Computed values

| crystal | symmetry | system | experimental value | functional | remark | result |
|---|---|---|---|---|---|---|
| Ta2Ti2C3 | C2/m | - | - | PBEsol | - | lowest optical phonon at the zone centre (negative if imaginary) 146.7 cm⁻¹ |
| PtTa4 | I4/m | neutral tantalum-on-platinum antisite defect (TaPt), supercell size: 25 atoms, chemical potential limit: Ta-rich | - | PET-OMAD-S (machine-learned potential) | - | formation energy -0.17 eV |
| BiSr2I | R-3m | (11-20) facet, 4.9 Å thick film | - | HSE06 | - | mean distance to the nearest neighbour 3.244 Å; distance between the film's outermost nuclei 2.868 Å; shortest distance between two atoms 3.232 Å |
| Cd4S3Se | Pmn2_1 | (110) facet, 10.9 Å thick film | - | WC | - | ionization potential 5.97 eV |
| AuCsF6 | R-3m | (11-20) facet, 8.1 Å thick film | - | PBEsol+D3 | - | surface energy 0.23 J/m² |
| NiSe | P-3m1 | neutral selenium vacancy (VSe), supercell size: 36 atoms, chemical potential limit: Ni-rich | - | LDA | doubtful: it includes the strain energy of another functional's geometry | formation energy 2.33 eV |
| AlGa2N2P | Imm2 | (100) facet, 10.2 Å thick film | - | HISS | - | electron affinity 3.17 eV |
| Sc2Co2Si | P-1 | - | - | vdW-DF3-opt1 | - | density of states within about 0.4 eV of the Fermi level 0.844 states/eV per atom |
| GaInZn2Sr | I4mm | - | - | PBEsol | - | lowest optical phonon at the zone centre (negative if imaginary) 41.58 cm⁻¹ |
| keatite (SiO2) | - | iron dopant on a silicon site (FeSi) (site 1 of 2), 1 out of 12 | undoped SiO2 (phase not stated): band gap = 9.0 eV (indirect) | r2SCAN+rVV10 | doubtful: it relaxed to a cell whose proportions differ from the given one's by over 8% | calculated widest gap near the Fermi level 2.518 eV; calculated gap between filled and empty levels 1.056 eV |
| CoAl5 | P-3m1 | (10-10) surface, 9.7 Å film | - | PBEsol+DMFT | - | largest lasting moment of a d shell in the paramagnet 0.530 μB; largest instantaneous moment of a d shell 1.469 μB; mass enhancement of the quasiparticles 1.429 |
| AgLa2Si3 | P-6m2 | neutral lanthanum vacancy (VLa), 24-atom simulation cell, with respect to the elemental phases | - | LDA | - | formation energy 4.73 eV |
| ZnPt2Si2 | C2/m | - | - | SOGGA11 | - | density of states within about 0.4 eV of the Fermi level 0.270 states/eV per atom |
| Sn3In4O12 | P1 | mercury dopant on an indium site (HgIn) (site 3 of 4), 1 out of 8 | - | r2SCAN+D3(BJ) | - | substitution energy 4.91 eV |
| TlScGeCl6 | P312 | (11-20) facet, 6.7 Å thick film | - | HSE06 | - | calculated smallest direct gap 4.683 eV |
| full-Heusler SnPd2Hf | - | (110) facet, 6.9 Å thick film | - | r2SCAN | - | work function 4.32 eV |
| Fe2Si | P-3m1 | - | a = 4.05, c = 5.09 Å (hexagonal) | PBEsol | - | lattice constant a 3.883 Å; lattice constant c 4.776 Å |
| MoNi2Zn | - | (110) film, about 7 Å thick, with Ti for the outermost Mo | - | BEEF-vdW | - | work function 4.44 eV |
| RbK3Na2As2 | P3m1 | (11-20) surface, 10.6 Å film | - | HLE16 | - | ionization potential 2.77 eV |
| IrCa4O6 | R-3c | barium dopant on a calcium site (BaCa) (6-fold site), 1 out of 16 | - | MACE-MPA-0 (machine-learned potential) | - | substitution energy 2.35 eV |
| CdCs2AsH | P2_1/m | (100) facet, 14.5 Å thick film | - | PET-OMat-S+D3(BJ) (machine-learned potential) | - | surface energy 0.16 J/m² |
| In5CuPd6 | C2/m | neutral indium vacancy (VIn) (site 1 of 3), 24-atom simulation cell, with respect to the elemental phases | - | HSE06 | doubtful: it includes the strain energy of another functional's geometry | formation energy 1.92 eV |
| Sn2Al2La3 | Immm | (100) facet, 4.4 Å thick film | - | HSEsol | - | work function 3.35 eV |
| TiZrHfTe3Se3 | Cm | - | - | SevenNet-0 (machine-learned potential) | doubtful: it includes the strain energy of another functional's geometry | formation energy -1.05 eV per atom |